Within DFT (r2SCAN), RhIrZnGe (F-43m) is found to have a distance between the nearest iridium and zinc atoms of 2.61 angstrom, a distance between the nearest rhodium and germanium atoms of 2.61 angstrom and a distance between the nearest rhodium and zinc atoms of 2.61 angstrom.
RbKPb<sub>2</sub>F<sub>6</sub> (Amm2) was studied in DFT (r2SCAN), where its density-of-states mass of conduction electrons equals 0.70 m₀, its effective conduction band density of states (300 K) equals 1.5e+19 cm⁻³, its spacing of the two lowest CBs equals 0.63 eV, its effective mass (holes) equals 0.96 m₀, its valence band DOS mass equals 0.94 m₀ and its valence-band effective DOS at room temperature equals 2.3e+19 cm⁻³.
SrCaPt<sub>2</sub> (P-6m2) was studied in DFT (r2SCAN), where its DOS(E<sub>F</sub>) equals 0.31 per eV per atom.
V<sub>6</sub>Ni<sub>16</sub>Si<sub>7</sub> (Fm-3m) was studied in DFT (r2SCAN), where its total magnetic moment per atom equals 0.12 μB per atom.